Simulation summary

CdZnCl₄ in C2/m, 2D sheet, 1-layer
functional: PBE+D3(BJ)
cleavage energy Ecl: 0.20 J/m²

Sb₂SSeTe in R3m, 2D sheet, 1-layer
functional: PBE+D3(BJ)
cleavage energy Ecl: 0.41 J/m²